Calculated properties

Se3TeZr2 in Cm, monoclinic, (100)-plane biaxial strain: +1%, cell clamped out of plane by r2SCAN+D3(BJ) -> calculated smallest direct gap 0.307 eV